compound & system & functional & remark & initial-state O 1s binding-energy shift (relative to its element's mean in the defect-free film) [eV] & initial-state O 1s binding-energy shift (relative to the same atom without the defect) [eV] \\
\hline
a-InGaZnO (In:Ga:Zn = 5:1:6) & O atom (bonded to 3 In and 1 Zn; 3.94 Å from the defect) at an O vacancy (charge +2; the missing O was bonded to 4 In; nearest metals In at 1.8 Å, In at 2.2 Å, In at 2.2 Å, In at 2.8 Å and In at 3.6 Å) & r²SCAN & not checked against measurements; a learned potential made the glass; includes a lasting rearrangement of the glass; without the cell's charged background, about 0.2 eV higher per unit of positive charge; with the core hole its sign may differ & 0.44 & -0.16 \\